Simulation summary

A neutral platinum monovacancy (V$_{Pt}$) (site 1 of 2) in Al9 Cu2 Ni2 Pt2 (P3m1) (45 atoms per supercell, pure elements as reference) was studied in SevenNet-0 (machine-learned potential), where its ΔE$_{f}$ equals 2.97 eV.
A neutral nitrogen monovacancy (V$_{N}$) (next to 3 Mo and 3 Nb) in Mo1 N4 Nb2 Zr1 (P3m1) (32 atoms per supercell, pure elements as reference) was studied in MS1 (remark: doubtful: it includes the strain energy of another functional's geometry), where its ΔE$_{f}$ equals 1.05 eV.
Neutral antisite molybdenum on the selenium sublattice (Mo$_{Se}$) (site 1 of 4) in Mo1 S2 Se2 Ta1 (P3m1) (36 atoms per supercell, pure elements as reference) was studied in r2SCAN meta-GGA (remark: doubtful: it includes the strain energy of another functional's geometry), where its ΔE$_{f}$ equals 4.63 eV.
Within DFT-LDA, neutral antisite aluminum on the antimony sublattice (Al$_{Sb}$) (site 2 of 5) in Al1 Ga5 P1 Sb5 (P1) (24 atoms per supercell, pure elements as reference) (remark: doubtful: it includes the strain energy of another functional's geometry) is found to have a ΔE$_{f}$ of 1.36 eV.
A neutral La-on-Ru antisite in LaNiRuGe2 (I-4m2) (25-atom cell, from the pure elements) was studied in vdW-DF2 (remark: doubtful: it includes the strain energy of another functional's geometry), where its ΔE$_{f}$ equals 3.04 eV.
Within r²SCAN+rVV10, a neutral nickel monovacancy (V$_{Ni}$) in Al1 Hf1 Ni1 Pd1 (P6$_{3}$mc) (32 atoms per supercell, pure elements as reference) is found to have a ΔE$_{f}$ of 2.17 eV.
A neutral Ge vacancy (next to 2 Ge, 1 Mo and 5 Pt) in MoPt2SiGe2 (Pmc21) (24-atom cell, from the pure elements) was studied in HSE06 hybrid DFT (remark: doubtful: it includes the strain energy of another functional's geometry), where its ΔE$_{f}$ equals 2.46 eV.
A neutral cadmium monovacancy (V$_{Cd}$) (site 2 of 2) in ordered Cd$_{0.8}$Hg$_{0.2}$Te (I$\bar{4}$m2) (30 atoms per supercell, pure elements as reference) was studied in optB88-vdW (remark: doubtful: it includes the strain energy of another functional's geometry), where its ΔE$_{f}$ equals 2.00 eV.
Within r2SCAN meta-GGA, a neutral Mo vacancy in MoMnIr2 (P4/mmm) (32-atom cell, from the pure elements) (remark: doubtful: it includes the strain energy of another functional's geometry) is found to have a ΔE$_{f}$ of 1.54 eV.
Neutral antisite strontium on the antimony sublattice (Sr$_{Sb}$) in Pd1 Sb1 Sr1 (P6$_{3}$/mmc) (24 atoms per supercell, pure elements as reference) was studied in HSE06 hybrid DFT (remark: doubtful: it includes the strain energy of another functional's geometry), where its ΔE$_{f}$ equals 2.05 eV.
Neutral antisite antimony on the aluminum sublattice (Sb$_{Al}$) in Al1 Ga3 P3 Sb1 (Amm2) (32 atoms per supercell, pure elements as reference) was studied in r2SCAN meta-GGA, where its ΔE$_{f}$ equals 3.21 eV.
A neutral nitrogen monovacancy (v$_{N}$) (site 4 of 4) in C2 Hf5 N4 V1 (P3m1) (48 atoms per supercell, pure elements as reference) was studied in SevenNet-0 (machine-learned potential), where its ΔE$_{f}$ equals 1.81 eV.
Neutral antisite niobium on the zirconium sublattice (Nb$_{Zr}$) in Nb1 Ta1 Te8 Zr2 (P$\bar{3}$m1) (36 atoms per supercell, pure elements as reference) was studied in r²SCAN+D3(BJ), where its ΔE$_{f}$ equals 1.69 eV.
Within r2SCAN meta-GGA, neutral antisite nickel on the germanium sublattice (Ni$_{Ge}$) (site 1 of 3) in Ge7 Ni12 Pd2 (P$\bar{6}$) (42 atoms per supercell, pure elements as reference) is found to have a ΔE$_{f}$ of 2.01 eV.
Within r²SCAN+SOC, a neutral Cu-on-Pt antisite in PtPd6Cu (P4/mmm) (32-atom cell, from the pure elements) is found to have a ΔE$_{f}$ of -0.20 eV.
Within vdW-DF2, a neutral Zn vacancy in Pd9AgZn2 (P4/mmm) (48-atom cell, from the pure elements) (remark: doubtful: it includes the strain energy of another functional's geometry) is found to have a ΔE$_{f}$ of 1.18 eV.